| formula | symmetry | method | result | experimental value |
|---|---|---|---|---|
| YAgS<sub>2</sub> | #10 | r²SCAN+D3(BJ) | mean electronic relative permittivity 6.184; long-wavelength refractive index (mean over directions) 2.487 | - |
| AgInS<sub>2</sub> | #166 | WC | calculated band gap 0.00 eV | AgInS2 (chalcopyrite, I-42d): band gap 1.87 eV (300 K) |